Simulation summary

formula, symmetry, system, method, remark, result
pristine Pt(111), -, "C atom (in C3H9Si; bonded to 3 H and Si; one of 3 alike) of the adsorbed product of the step SiHMe3 → SiMe3* + H*, surface coverage 0.94 nm⁻²", r2SCAN on r2SCAN+rVV10 geometries, the program warned about the relaxation's electronic state; the product may have lower forms, net Bader charge of the carbon atom in the ground state -0.74 e; q_Bader(C) with the core hole (hole charge included) -1.40 e; increase in the adsorbate's Bader electron population with the core hole (an overestimate of the charge transfer) 0.38
"amorphous SiO2 surface with OSiMe3 and OH densities of 2.1 and 2.1 nm⁻², respectively", -, "C atom (in C7H6O; bonded to 3 C) of reacted benzaldehyde (turned into C8H9O (with CH3 from the slab, on Si)), surface coverage 0.69 nm⁻²", r2SCAN on r2SCAN+rVV10 geometries, "one small patch, and a learned potential made the glass; the surface is metastable, as it has a lower form; other products may be lower", net Bader charge of the carbon atom in the ground state -0.06 e; q_Bader(C) with the core hole (hole charge included) -1.23 e; increase in the adsorbate's Bader electron population with the core hole (an overestimate of the charge transfer) 0.19
"bare Si0.5Ge0.5(100), with buckled dimers (p(2×2))", -, "C atom (in C2H6Ga; bonded to 3 H and Ga; one of 2 alike) of reacted GaMe3 (split into C2H6Ga (on Ge) and CH3 (on Si)), coverage 0.82 per nm²", r2SCAN on r2SCAN+rVV10 geometries, one random arrangement of the alloy; other products may be lower, net Bader charge of the carbon atom in the ground state -0.44 e; q_Bader(C) with the core hole (hole charge included) -1.24 e; increase in the adsorbate's Bader electron population with the core hole (an overestimate of the charge transfer) 0.35; range of initial-state C 1s core-level shifts among like atoms (max − min) 0.06 eV
bare anatase TiO2(101), -, "C atom (bonded to H, N and 2 C; one of 2 alike) of intact adsorbed SiH3(NiPr2), coverage 0.86 per nm²", r2SCAN on r2SCAN+rVV10 geometries, -, net Bader charge of the carbon atom in the ground state 0.39 e; q_Bader(C) with the core hole (hole charge included) -0.73 e; increase in the adsorbate's Bader electron population with the core hole (an overestimate of the charge transfer) 0.08; range of initial-state C 1s core-level shifts among like atoms (max − min) 0.12 eV
amorphous InGaZnO4 with a surface OH density of 6.9 nm⁻², -, "C atom (in C6H17HfN2O; bonded to 3 H and N; C-N 1.47 Å) of the adsorbed product of the step O-Hf(NEtMe)3* + H2O → O-Hf(NEtMe)2(OH)* + HNEtMe (earlier: Hf(NEtMe)4 binds at O-H and loses NEtMe as HNEtMe), surface coverage 0.86 nm⁻²", r2SCAN on r2SCAN+rVV10 geometries, "one small patch, and a learned potential made the glass; the surface is metastable, as it has a lower form; the product may have lower forms", net Bader charge of the carbon atom in the ground state 0.36 e; q_Bader(C) with the core hole (hole charge included) -0.79 e; increase in the adsorbate's Bader electron population with the core hole (an overestimate of the charge transfer) 0.17
pristine Ta(110), -, "C atom (in C5H12AlO; bonded to 3 H and Al) of reacted AlMe2(OiPr) (split into C5H12AlO (on Ta) and H (on Ta)), surface coverage 0.81 nm⁻²", r2SCAN on r2SCAN+rVV10 geometries, other products may be lower, net Bader charge of the carbon atom in the ground state -0.77 e
amorphous HfO2 with a surface OH density of 6.7 nm⁻², -, "C atom (bonded to 3 H and C; one of 3 alike) of intact adsorbed tBuOH, surface coverage 0.84 nm⁻²", r2SCAN on r2SCAN+rVV10 geometries, "one small patch, and a learned potential made the glass", net Bader charge of the carbon atom in the ground state 0.02 e; q_Bader(C) with the core hole (hole charge included) -1.11 e; increase in the adsorbate's Bader electron population with the core hole (an overestimate of the charge transfer) 0.09; range of initial-state C 1s core-level shifts among like atoms (max − min) 0.44 eV
4H-SiC, "P63mc, #186", "platinum substitutional on silicon, 4H polytype, +2 charge state, Si site with 4 C neighbors at 1.89–1.90 Å", r2SCAN meta-GGA, -, C Bader charge averaged over 4 atoms located 2.0 Å from the center of the defect -1.94 e; Si Bader charge averaged over 9 atoms located 3.1 Å from the center of the defect 2.72 e; Si Bader charge averaged over 2 atoms located 3.2 Å from the center of the defect 2.74 e
"bare, unpassivated (100) TiN", -, "C atom (in CH3In; bonded to 3 H and In) of the adsorbed product of the step InMe2* → InMe* + Me* (earlier: InMe3 dissociates at its bond to Me), surface coverage 0.86 nm⁻²", r2SCAN on r2SCAN+rVV10 geometries, the program warned about the relaxation's electronic state; the product may have lower forms, net Bader charge of the carbon atom in the ground state -0.42 e; q_Bader(C) with the core hole (hole charge included) -1.21 e; increase in the adsorbate's Bader electron population with the core hole (an overestimate of the charge transfer) 0.56
"bare NiSi (010) substrate (Pnma axes, b < a, c)", -, "C atom (bonded to 3 H and Si; one of 3 alike) of intact adsorbed SiMe3(OH), surface coverage 0.89 nm⁻²", r2SCAN on r2SCAN+rVV10 geometries, "the thin slab distorts; the surface is metastable, as it has a lower form", net Bader charge of the carbon atom in the ground state -0.81 e; range of initial-state C 1s core-level shifts among like atoms (max − min) 0.17 eV
"β-Si3N4(10-10) (4.5 NH2/nm², 4.5 NH/nm²)", -, "C atom (bonded to 3 H and Al; C-Al 2.01 Å; one of 2 alike) of intact adsorbed AlMe3, surface coverage 0.76 nm⁻²", r2SCAN on r2SCAN+rVV10 geometries, -, net Bader charge of the carbon atom in the ground state -0.63 e; q_Bader(C) with the core hole (hole charge included) -1.33 e; increase in the adsorbate's Bader electron population with the core hole (an overestimate of the charge transfer) 0.08
hydroxylated (-111) surface of monoclinic ZrO2 with 4.5 bridging OH groups per nm², -, "C atom (in C4H13N2Si; bonded to 3 H and N; one of 4 alike) of the adsorbed product of the step O-H* + SiH(NMe2)3 → O-SiH(NMe2)2* + HNMe2, surface coverage 0.75 nm⁻²", r2SCAN on r2SCAN+rVV10 geometries, the product may have lower forms, net Bader charge of the carbon atom in the ground state 0.37 e; q_Bader(C) with the core hole (hole charge included) -0.74 e; increase in the adsorbate's Bader electron population with the core hole (an overestimate of the charge transfer) 0.09; range of initial-state C 1s core-level shifts among like atoms (max − min) 0.26 eV